DFT results

- V-In-Ga compound VIn3Ga [R-3m]: DFT (r2SCAN) D_calc 6.534 g/cm3, avg. NN distance rNN 2.651 Å, lattice parameter a 8.992 Å, c-axis lattice parameter 5.065 Å, average distance d_avg from Ga to the 2 nearest atoms 2.532 Å, average distance d_avg from In to the 2 nearest atoms 2.729 Å
- cadmium zinc telluride Cd4ZnTe5 [I-4]: Stillinger-Weber (force field) volume 32.8 A^3/atom
- Mg-Y-Cu compound Mg3Y2Cu [P63/mmc], magnesium-site manganese, with 16.7% manganese: hybrid DFT (HSE06) density of states N(E) averaged over approximately EF ± 0.4 eV 0.774 states/eV per atom, spin polarization P close to the Fermi level -14.73 %, total spin magnetic moment of the cell 3.504 μB, maximum local spin moment 4.520 μB
- Ga3NP2 [Imm2], (010)-oriented surface, slab thickness = 21.9 Å: DFT (PBEsol) calculated Eg^dir 0.320 eV
- Ba-Sr-Pd-Zn compound BaSrPd2Zn2 [P-3m1], neutral antisite strontium on the barium sublattice, supercell size: 24 atoms: DFT (r2SCAN) density of states N(E) averaged over approximately EF ± 0.4 eV 0.400 states/eV per atom
- In4Ga2P3Sb3 [P1], indium-site germanium (site 2 of 2), 1 in every 8 substituted: MS-B86bl (remark: doubtful: it includes the strain energy of another functional's geometry) substitution energy E_sub 0.93 eV
- rubidium zirconium bromide Rb2ZrBr6, (111) surface slab, ≈12-Å-thick layer with the outermost Rb substituted by K, indices in the ordered crystal's lattice basis: vdW-DF3-opt1 calculated Eg^dir 2.717 eV
- InSiS3 [C2/m], free-standing 2D crystal, 1-layer-thick film: r2SCAN+D3(BJ) average electron effective mass 0.52 m_e
- La-Zn-Al compound LaZnAl [C2/m]: AM05 density of states N(E) averaged over approximately EF ± 0.4 eV 0.609 states/eV per atom
- Ba4Sr4SiGe3 [P-43m]: DFT (r2SCAN) mixing energy relative to BaSrSi and BaSrGe in the F-43m structure -0.013 meV/atom
- Ba4SiGe [R-3m], (11-20)-oriented surface, slab thickness = 8.3 Å: DFT (r2SCAN) avg. NN distance rNN 3.377 Å, geometric slab thickness excluding atomic radii 5.585 Å, minimum nearest-neighbour distance 3.335 Å
- Ti4SiC2Sb [P-6m2], neutral missing antimony atom, relative to the pure elements, supercell of 32 atoms: DFT (PBEsol) (remark: doubtful) defect formation energy 0.83 eV
- zinc dibromide (ZnBr2) [P42/nmc], zinc-site copper, 1 in every 8 substituted: M06-SX calculated maximum gap around the Fermi energy 3.558 eV, calculated electronic gap between occupied and empty levels 0.000 eV, total spin magnetic moment of the cell 1 μB, maximum local spin moment 0.396 μB
- LaCrP2O8 [P-3], neutral P vacancy, 36-atom cell, from the pure elements: hybrid DFT (HSE06) (remark: doubtful: two programs disagree under PBEsol) defect formation energy 14.33 eV
- AgCu2AuSn2 [C2/c]: vdW-DF-cx density of states N(E) averaged over approximately EF ± 0.4 eV 0.331 states/eV per atom
- cesium telluride Cs2Te3 [Cmc21], (110)-oriented surface, slab thickness = 6.9 Å: DFT (PBEsol) E_vac − E_VBM 4.09 eV
- Cs-Cu-Bi compound Cs5CuBi2 [R-3m], (11-20)-oriented surface, slab thickness = 16.1 Å: hybrid DFT (HSE06) E_surf 0.22 J m⁻²
- indium vanadate-V, indium-site germanium, 1 in every 4 substituted: GAM (remark: doubtful: it includes the strain energy of another functional's geometry) substitution energy E_sub 0.43 eV
- selenium(IV) oxide (SeO2) [P212121]: HISS calculated maximum gap around the Fermi energy 5.450 eV, calculated electronic gap between occupied and empty levels 5.450 eV
- Ni-Ga-Al compound Ni6GaAl5 [Cmmm], (010)-oriented surface, slab thickness = 18.3 Å: DFT (PBEsol) density of states N(E) averaged over approximately EF ± 0.2 eV 0.456 states/eV per atom
- laitakarite (Bi4Se3) [R-3m], Lu substituting for Bi (3-fold site), 1 in 16: r2SCAN+rVV10 substitution energy E_sub -0.78 eV
- Mg-Au-In compound Mg3Au2In [P4/mmm], (101)-oriented surface, slab thickness = 6.3 Å: DFT (r2SCAN) E_surf 0.94 J m⁻²
- scandium indium selenide ScIn2Se4 [R-3m], free-standing 2D crystal, 1-layer-thick film: BEEF-vdW electron work function 4.43 eV
- cadmium tin selenide CdSn4Se5 [I4/m], (100)-oriented surface, slab thickness = 18.6 Å: hybrid DFT (HSE06) (remark: doubtful: the cells may differ in a second way, such as a distortion that only some of them made, so their differences needn't come from the stated change) calculated Eg^dir 1.314 eV
- Mg-Pt-Sn compound Mg2PtSn [P4/mmm]: vdW-DF2 (remark: doubtful) density of states N(E) averaged over approximately EF ± 0.2 eV 0.368 states/eV per atom
- bismuth(III) selenide (Bi2Se3) [R-3c], (0001)-oriented surface, slab thickness = 9.7 Å: DFT (PBEsol) E_vac − E_VBM 4.76 eV
- indium aluminum phosphide InAl3P4 [Pm], neutral antisite indium on the phosphorus sublattice (site 1 of 4), relative to the pure elements, supercell of 32 atoms: hybrid DFT (HSE06) (remark: doubtful: it includes the strain energy of another functional's geometry) defect formation energy 4.10 eV
- Nb-Rh-Al compound NbRh2Al3 [P4/mmm], (110)-oriented surface, slab thickness = 6.2 Å: HSEsol+SOC (remark: doubtful: it includes the strain energy of another functional's geometry) E_surf 2.29 J m⁻²
- TaCr2 [Fd-3m], Bi substituting for Cr, 1 in 16: r2SCAN+rVV10 density of states N(E) averaged over approximately EF ± 0.4 eV 0.853 states/eV per atom
- Au-In-Sn compound Au4InSn2 [Pbam], (010)-oriented surface, slab thickness = 5.2 Å: DFT (r2SCAN) (remark: doubtful) density of states N(E) averaged over approximately EF ± 0.2 eV 0.384 states/eV per atom
- Al [P4132], (001) surface, 10.4 Å film: DFT (r2SCAN) electron work function 4.10 eV [expt.: Al (fcc, Fm-3m): work function 4.41 eV ((001) face)]
- scandium copper selenide ScCuSe2 [P3m1], (11-20)-oriented surface, slab thickness = 15.5 Å: hybrid DFT (HSE06) E_vac − E_VBM 5.41 eV